First-principles data

When a Hf atom (in C6H18HfN3; bonded to 3 N, and to Si of the surface) of the adsorbed product of the step Si-H* + Hf(NMe2)4 → Si-Hf(NMe2)3* + HNMe2 on 4H-SiC(0001) with a full monolayer of hydrogen atop the surface silicon atoms (coverage 1.02 per nm²) is calculated with r2SCAN+rVV10 (remark: the product may have lower forms), the internuclear distance of the hafnium-nitrogen bond is 2.02 Å, the d(Hf–Si_surf) is 2.92 Å and the perpendicular height above the outermost heavy atom of the adsorbate-free substrate is 3.1 Å.

We ran scalar-relativistic ωB97M-V on an isolated pair of neutral Be and P atoms (lowest electronic state found, head-on collision, by centre-of-mass energy) (remark: not checked against measurements) and found that its distance of closest approach at 1000 eV is 0.2497 Å and its distance of closest approach at 3000 eV is 0.1324 Å.

When adsorbed SiCl4 on Co/Si-terminated CoSi2(110) is calculated with detailed balance with unit sticking on rev-vdW-DF2 (remark: this method missed its lab check on binding energies), the log10 k_des(200 °C) in s⁻¹ is 11.8, the log10 k_des(300 °C) in s⁻¹ is 12.4 and the log10 k_des(400 °C) in s⁻¹ is 12.7.

When the reaction Mo(NtBu)2(NMe2)2 → Mo(NtBu)(NMe2)2* + NtBu* (Mo(NtBu)2(NMe2)2 = bis(tert-butylimido)bis(dimethylamido)molybdenum) at a full inhibitor layer of acetylacetone (enol) (bound by Hacac → C5H7O2* + ½ H2; 3.3 per nm²) on clean (110) surface of molybdenum (1.54 nm² cell) is calculated with optB88-vdW//r2SCAN+rVV10 (remark: not checked against measurements; from a constrained structure, not a true saddle; its electronic state is in doubt; the inhibitors move aside, over an unknown barrier), the transition-state energy relative to the separated reactants is 5.61 eV, the activation energy from the adsorbed state is 6.60 eV and the inhibitor-induced shift in transition-state energy (inhibited minus uninhibited surface, each at its best site) is 9.83 eV.

We ran LC-ωPBE-D3(BJ)/SMD//B3LYP-D4 on Al-O bond breaking by HF2⁻(aq) in Al2O3 modeled as an AlF2(H2O)-OAl(OH)2(H2O) cluster (3 further explicit waters, etchant at 1 mol/L, a path on which the metal first binds the new group) (remark: this method missed its lab check; includes the metal's uptake of water; the metal may hold too few waters; forms with a further bridge, which can be much lower, were left out) and found that its G_rel of the reactant complex (RC) at 25 °C, with the infinitely separated reactants set to zero is -8.9 kJ/mol, its relative Gibbs energy of TS1 (Al-F formation, 25 °C, separated reactants taken as zero) is 6.0 kJ/mol, its relative free energy ΔG of IM1 at 25 °C (bond still intact, new ligand other than water at the metal centre, separated reactants taken as zero) is -48.1 kJ/mol, its G(TS2) − G(separated reactants) for the Al–F bond-forming and H-transfer step at 25 °C is -21.1 kJ/mol, its Gibbs free energy change at 25 °C from the separated reactants to the second intermediate, with the bond intact and a new non-water ligand on the metal center is -58.2 kJ/mol and its ΔG‡ for Al-O bond cleavage via TS3 measured from the separated reactants at 25 °C is -27.3 kJ/mol.

When wurtzite AlN with Gd on 33.3% of the cation sites ((0001) film at 0% biaxial strain, one quasi-random Al32Gd16N48 cell, uniform polarization reversal through the layered hexagonal structure) is calculated with DFT (PBEsol), the ferroelectric polarization Ps along c, half of the total reversal 2P_s is 107.1 μC/cm².

We ran RPBE//r2SCAN+rVV10 on the reaction Zr(acac)2* + F* + Hacac(g) → Zr(acac)3* + HF(g) at a top Zr atom (originally bonded to 6 F) on β-ZrF4(-111) surface (1.80 nm² cell) (remark: not checked against measurements) and found that its reaction energy ΔE for taking up the ligand is 1.04 eV.

When N_O in low-density a-InGaZnO4 (4.75 g/cm³) is calculated with HSE06 (relaxed in HSE06) (remark: a learned potential made the glass; not checked against measurements, and a related check on crystals missed), the SD of the (+1/-1) CTL over sites is 0.19 eV, the SD of the (+1/0) CTL over sites is 0.44 eV, the SD of the (0/-1) CTL over sites is 0.27 eV, the std. dev. among sites of the +1/-1 transition energy level w.r.t. the VBM is 0.26 eV, the std. dev. among sites of the +1/0 transition energy level w.r.t. the VBM is 0.45 eV and the std. dev. among sites of the 0/-1 transition energy level w.r.t. the VBM is 0.34 eV.

When the reaction C4H7O2* + H* → C3H8 + CO2* at a full inhibitor layer of butanoic acid (bound by nPrCOOH + NH2* → C4H7O2* + NH3; 4.3 per nm²) on amorphous Si3N4 with surface densities of 4.3 NH2 and 4.3 NH per nm² (1.16 nm² cell) is calculated with transition-state theory on ωB97M-V//r2SCAN+rVV10 (remark: r2SCAN+rVV10 missed its lab check on layers' densities and losses; its edge-sharing tetrahedra may be unusually reactive; one patch of a glass that a learned potential made; the slab has a lower form), the Arrhenius activation energy for the forward reaction (250 °C) is 3.89 eV, the decadic logarithm of the rate constant for the forward step in s⁻¹ at 250 °C is -24.2 and the log10 of the backward rate constant (s⁻¹) at 250 °C is -22.5.

We ran PBEsol ΔSCF on r2SCAN+rVV10 geometries on a surface Al atom (bonded to 3 O, and to F of the adsorbate; 0.2 Å above the adsorbate-free surface's top heavy atom; one of 2 alike) beside intact adsorbed hexafluoroacetylacetone (enol) on Al2O3(0001) (α phase, clean surface) (coverage 0.73 per nm²) (remark: its lab check passed, but had no case like this; its calibration, in a metal, may not carry over; at best metastable, as a reacted form is lower; a bond of the surface opens) and found that its Al 2p3/2 XPS peak position on a binding-energy scale zeroed at the adsorbate-free surface's vacuum level and calibrated with one measured line is 78.87 eV.

When Ni-terminated δ-Ni2Si(001) with a flat, clean surface (cut with its top layer 0.38 Å above the next (Si) layer, primitive surface cell) is calculated with r2SCAN + Boltzmann transport (remark: this method missed its lab check on pure metals), the 1 − p, with p the Fuchs specularity parameter (0 for specular reflection) is 0.247, the surface-scattering contribution to the resistivity–thickness product per surface, thick-film limit, averaged over current directions is 4.49 μΩ cm nm, the thickness-normalised excess resistivity Δρ·d for one surface of a thick film, current in the [010] direction is 5.70 μΩ cm nm, the thickness-normalised excess resistivity Δρ·d for one surface of a thick film, current in the [100] direction is 3.29 μΩ cm nm, the surface diffuseness 1 − p of the unrelaxed structure (0 = fully specular) is 0.245 and the slope of film resistivity versus inverse thickness per surface, thick-film limit, if surface scattering were fully diffuse is 18.21 μΩ cm nm.

When the isolated neutral Ca–W diatomic system (lowest electronic state found) is calculated with scalar-relativistic r2SCAN, the energy of the next electron configuration found above the lowest at 0.9 Å separation is 0.20 eV, the energy of the next electron configuration found above the lowest at 1.1 Å separation is 0.93 eV, the energy of the next electron configuration found above the lowest at 1.2 Å separation is 0.10 eV, the energy of the next electron configuration found above the lowest at 1.3 Å separation is 0.07 eV, the energy of the next electron configuration found above the lowest at 1.4 Å separation is 0.40 eV and the energy of the next electron configuration found above the lowest at 1.5 Å separation is 0.68 eV.

We ran rev-vdW-DF2 on the reaction SiH2OCH(CH3)2* → SiHOCH(CH3)2* + H* on Si-terminated C49-TiSi2(021) (axes a < c < b) and found that its Si-H bond length in the transition state (breaking bond) is 2.23 Å, its abs(ν_imag) at the TS, rigid slab is 64 cm⁻¹, its Bader charge on the adsorbate in the transition state (net) is -0.52 e and its E_ZPE(TS) − E_ZPE(IS) is -0.07 eV.

When the gas-phase ion-pair formation e⁻ + In(OMe)2 → In(OMe)⁺ + OCH3⁻ + e⁻ is calculated with B2GP-PLYP-D3(BJ)//ωB97X-D3(BJ) (remark: not checked against measurements), the Eth (thermochemical, 0 K) is 7.93 eV.

We ran r2SCAN-D4//ωB97X-D3(BJ) on the gas-phase dissociative electron attachment e⁻ + Si(OEt)4 → Si(OEt)3⁻ + OEt (remark: not checked against measurements; a structure keeps a stray imaginary mode) and found that its Eth (thermochemical, 0 K) is 3.67 eV.

When a freestanding 1.17-nm-thick (10-10)-oriented thin film of elemental ruthenium (P6_3/mmc) (10 atomic layers, both faces Ru-terminated and cut 0.78 Å above the next layer, with 8.7 N atoms/nm² adsorbed in an ordered layer on the top face, 300 K, current along [0001]) is calculated with PBEsol on rescaled r2SCAN geometries (remark: not checked against measurements; functionals differ widely on its moments), the width-normalised Sharvin conductance GSh/W is 13.6 G₀/nm, the Sharvin conductance per unit area is 0.902 ×10¹⁵ S/m², the per-area ballistic conductance ratio (G/A)/(G/A)_bulk is 0.533, the (σ/τ)/(σ/τ)_bulk at equal constant τ is 0.258, the majority-spin fraction of the ballistic conductance is 53 % and the G_bal/G_bal,clean along the same crystal direction is 0.789.